Crystal, System, Theory, Remark, NQCC C_Q for ¹⁷O [MHz]
underdense amorphous InGaZnO4 of density 5.53 g/cm³, "O atom (bonded to 1 In, 1 Ga and 1 Zn; 3.13 Å from the defect) at an O vacancy holding two H (charge +2; as one H on metal and a hydroxyl; the missing O was bonded to 2 In, 1 Ga and 1 Zn; nearest metals Ga at 1.7 Å, Zn at 2.0 Å, In at 2.6 Å, In at 2.9 Å and Ga at 3.1 Å)", LAK on r2SCAN geometries, such values missed their lab check; a learned potential made the glass, 5.33